Si-N cleavage reaction in silicon nitride wet etching by aqueous OH⁻ (model cluster SiF3-NHSiH3), 3 further explicit waters, etchant at 1 mol/L, associative path by ωB97M-V/C-PCM//B3LYP-D4 (remark: this method missed its lab check; ωB97M-V's Si-N barriers are far below those from measured etch rates) -> Gibbs free energy barrier at 25 °C (largest rise from the reactants or any preceding minimum) 61.2 kJ mol⁻¹, log10 of the reaction rate per bond in 1/s from the Eyring equation at 25 °C with 1 M etchant 2.1